Calculated properties

DFT-PBEsol run on CsKPbF6 (P312) finished: second-order elastic constant C33 = 14.10 GPa, second-order elastic constant C44 = 7.57 GPa, Poisson's ratio (Voigt–Reuss–Hill average) = 0.322, longitudinal wave velocity of the polycrystalline aggregate = 2.488 km s⁻¹, polycrystalline transverse sound velocity = 1.276 km s⁻¹, θD from the mean sound velocity = 148.3 K
DFT-PBEsol run on CaPtP (I41md) finished: second-order elastic constant C33 = 221.8 GPa, second-order elastic constant C44 = 42.14 GPa, Drude plasma energy ħω_p averaged over directions = 4.031 eV, bare in-plane plasma frequency ωp,ab = 4.193 eV, c-axis Drude plasma frequency = 3.685 eV, mean ρ0 × λ over crystal directions = 18.84 10⁻¹⁶ Ω m²
DFT-HSE06 run on LaYAl2 (P4/mmm) finished: second-order elastic constant C33 = 91.30 GPa, second-order elastic constant C44 = 61.76 GPa, Poisson's ratio (Voigt–Reuss–Hill average) = 0.229
DFT-PBEsol run on BaMgTl3 (I-4m2) finished: second-order elastic constant C33 = 54.80 GPa, second-order elastic constant C44 = 13.79 GPa, Poisson's ratio (Voigt–Reuss–Hill average) = 0.318, longitudinal wave velocity of the polycrystalline aggregate = 2.490 km s⁻¹, polycrystalline transverse sound velocity = 1.286 km s⁻¹, θD from the mean sound velocity = 137.3 K